Computed values

With rev-vdW-DF2, we obtain for VPt2SSe5 (P3m1) a formation energy of -0.49 eV/atom.

With MS2, we obtain for MnZrO3 (R3c) a magnetic moment of 0.00 μB/atom.

With SOGGA, we obtain for tetragonal lanthanum vanadate (I4_1/amd) (-1% uniaxial strain along [100]) (remark: doubtful) a hole mass (harmonic mean over directions) of 1.425 m_e.

Calculations on Mg2ZnSn3O6 (Cm) with HSE yield a density of 4.725 g/cm³, a mean distance to the nearest neighbour of 2.051 Å, a lattice constant a of 14.16 Å, a lattice constant b of 5.382 Å, a lattice constant c of 5.305 Å and a β of the conventional cell of 100.1 °.

Calculations on Ga2PN (Pmc2_1) with PET-OMAD-S+D3(BJ) (machine-learned potential) yield a bulk modulus of 123 GPa.

Calculations on Ag2TeBr6 (R-3) with rev-vdW-DF2 yield a shear modulus (Hill average) of 7.59 GPa, a Young's modulus (Hill average) of 19.97 GPa, an elastic constant C11 of 34.58 GPa, an elastic constant C12 of 16.95 GPa and an elastic constant C13 of 10.99 GPa.

Calculations on chromium sulfide chloride (P3m1) (at 6 GPa) with SCAN0 yield a magnetic moment of 1.00 μB/atom.

Calculations on YIrAl (P-62m) with N12 yield a formation energy of -0.89 eV/atom.